Computed values

Compound; Symmetry; System; Functional; Result
wurtzite aluminium nitride; P6_3mc; Al-site Os (Os_{Al}), charge -2, spin 3/2, about C3v symmetry, nucleus: Al with 4 N at 1.83 to 1.91 Å, 3.36 Å from the atom with the most spin, mean of 3 alike; hybrid DFT (HSE06); "quadrupole coupling constant CQ(²⁷Al) -4.82 MHz; nuclear quadrupole coupling asymmetry η 0.01; Voronoi spin population of the atom 0.011 electrons; net s-electron spin within the atom's projector augmented-wave sphere 0.002 electrons; p-projected spin magnetization within the atom's PAW sphere 0.003 electrons; integrated d spin density inside the atomic PAW sphere 0.003 electrons"
alpha-aluminum(III) oxide; -; Al-site vanadium, charge +1, spin 1/2, about C1 symmetry, nucleus: Al with 6 O at 1.84 to 1.98 Å, 3.55 Å from the atom with the most spin; PBEsol on HSE06 geometries; "quadrupole coupling constant CQ(²⁷Al) 2.35 MHz; Voronoi spin population of the atom 0.004 electrons"